Calculated properties

| compound | space group | theory | result |
|---|---|---|---|
| NaGeSe2 | No. 10 | r2SCAN+rVV10 | E_f -0.7 eV/atom |
| sodium platinum iodide Na2PtI6 | No. 148 | r2SCAN+rVV10 | average net Bader charge per Na atom 0.86 e; average net Bader charge per Pt atom 0.14 e; average net Bader charge per I atom -0.31 e |
| Hf2Ti4TaNb2 | P-1 | r2SCAN meta-GGA | occupation n_4d per Nb atom 4.5; band center ε_4d − E_F of occupied Nb states -1.77 eV |
| GdMnGe2O7 | No. 67 | HSE06 hybrid DFT | theoretical band gap 3.6 eV |
| Sc6Rh5 intermetallic | No. 71 | r2SCAN meta-GGA | ρλ product along the least favorable axis 19.6 ×10⁻¹⁶ Ω m² |
| sodium uranium tin sulfide Na2USn2S6 | No. 12 | r2SCAN+rVV10 | first-neighbor distance r(U–S) 2.53 Å; first-neighbor distance r(Sn–S) 2.75 Å; first-neighbor distance r(Na–S) 2.89 Å |
| barium iridium silicide BaIr3Si7 | No. 167 | r2SCAN meta-GGA | density of states at the Fermi level with spin-orbit coupling 0.28 per eV per atom |
| YPd2AgGa2 intermetallic | No. 164 | r2SCAN meta-GGA | wavelength at the reflectance minimum 440 nm; dip reflectance 34 % |